With r2SCAN+rVV10, we obtain for Ba12Sb5P2 in C2/m, no. 12 a Bader partial charge averaged over Ba sites of 1.19 e, a Bader partial charge averaged over Sb sites of -2.04 e and a Bader partial charge averaged over P sites of -1.92 e.
Calculations on Y3NiGa2Al3 in P-62m with r2SCAN meta-GGA yield a Bader partial charge averaged over Y sites of 1.56 e, a Bader partial charge averaged over Ni sites of -2.14 e, a Bader partial charge averaged over Ga sites of -1.99 e and a Bader partial charge averaged over Al sites of 0.48 e.
With r2SCAN+U, we obtain for CdCoP4O12 in C2/c, no. 15 a Bader partial charge averaged over Cd sites of 1.50 e, a Bader partial charge averaged over Co sites of 1.53 e, a Bader partial charge averaged over P sites of 3.88 e and a Bader partial charge averaged over O sites of -1.55 e.
Calculations on PaHTeSe in R3m, no. 160 with r2SCAN+rVV10 yield a Bader partial charge averaged over Pa sites of 2.01 e, a Bader partial charge averaged over H sites of -0.53 e, a Bader partial charge averaged over Te sites of -0.62 e and a Bader partial charge averaged over Se sites of -0.86 e.
Calculations on Nb5MoMn4 in P4/mmm with r2SCAN meta-GGA yield a Bader partial charge averaged over Nb sites of 0.70 e, a Bader partial charge averaged over Mo sites of -0.62 e and a Bader partial charge averaged over Mn sites of -0.72 e.
With r2SCAN+rVV10, we obtain for Rb2BiHBr6 in Cm, no. 8 a Bader partial charge averaged over Rb sites of 0.87 e, a Bader partial charge averaged over Bi sites of 1.47 e, a Bader partial charge averaged over H sites of 0.28 e and a Bader partial charge averaged over Br sites of -0.58 e.
Calculations on Ba2Cu5F14 in C2/c, no. 15 with r2SCAN+U yield a Bader partial charge averaged over Ba sites of 1.76 e, a Bader partial charge averaged over Cu sites of 1.43 e and a Bader partial charge averaged over F sites of -0.76 e.
With r2SCAN+rVV10, we obtain for FrNpS2 in P63/mmc, no. 194 a Bader partial charge averaged over Fr sites of 0.78 e, a Bader partial charge averaged over Np sites of 1.89 e and a Bader partial charge averaged over S sites of -1.34 e.